Task: estimate the SCC-DFTB+LJ (tight binding) result for a neutral C interstitial in rhombohedral graphite (C) (space group R-3m) (32-atom cell, from the pure elements) (remark: doubtful: it includes the strain energy of another functional's geometry).
Answer: E_f 8.34 eV

Task: estimate the r2SCAN result for the neutral point defect Pd_Co in FeCoPd (space group No. 44) (27-atom supercell, elemental reference states) (remark: doubtful: it includes the strain energy of another functional's geometry).
Answer: E_f -0.20 eV

Task: estimate the MACE-MPA-0 (machine-learned potential) result for a neutral S vacancy (site 1 of 3) in Cd5S3Se2 (space group R3m) (30-atom cell, from the pure elements).
Answer: E_f 2.62 eV

Q: What does r2SCAN+D3(BJ) give for the neutral point defect Zr_W in WZrS3Se (space group No. 156) (24-atom supercell, elemental reference states)?
A: The E_f is -1.91 eV.

Task: estimate the vdW-DF-cx result for the neutral point defect V_Nb in A15 Nb3Ge (in the germanium-rich limit, using a cell of 32 atoms) (remark: doubtful: it includes the strain energy of another functional's geometry).
Answer: E_f 1.77 eV

Task: estimate the PBEsol result for the neutral point defect V_C in Nb4C2PS (space group No. 187) (referenced to the elemental phases, 32 atoms per supercell, biaxial ε_∥ = +2.4% in (0001)) (remark: doubtful: it includes the strain energy of another functional's geometry).
Answer: E_f 1.57 eV

Q: What does PBE give for the neutral point defect V_Se in wurtzite ZnSe (in the selenium-rich limit, using a cell of 36 atoms) (remark: doubtful)?
A: The E_f is 3.41 eV.

Q: What does PET-OMat-S (machine-learned potential) give for a neutral Te vacancy (site 2 of 8) in Sb6SeTe8 (space group P1) (30-atom cell, from the pure elements)?
A: The E_f is 1.55 eV.

Task: estimate the MACE-MPA-0 (machine-learned potential) result for the neutral point defect V_Ga (5-fold site) in LaPdGa3 (space group No. 119) (25-atom supercell, elemental reference states).
Answer: E_f 0.96 eV

Task: estimate the r2SCAN+SOC result for the neutral point defect Zr_Hf in HfZrTiN3 (space group No. 44) (30-atom supercell, elemental reference states) (remark: doubtful: it includes the strain energy of another functional's geometry).
Answer: E_f 0.01 eV

Task: estimate the LDA result for a neutral In vacancy (site 3 of 3) in In3AlO6 (space group R3) (40-atom cell, from the pure elements).
Answer: E_f 8.93 eV

Q: What does r2SCAN give for the neutral point defect N_i in epsilon-Ni3N (in the nickel-rich limit, using a cell of 24 atoms) (remark: doubtful: it includes the strain energy of another functional's geometry)?
A: The E_f is 1.69 eV.